Simulation summary

| Crystal | Symmetry | Method | Calculated bandgap [eV] |
|---|---|---|---|
| Mo4SSe7 | P3m1 | HISS+SOC | 0.00 |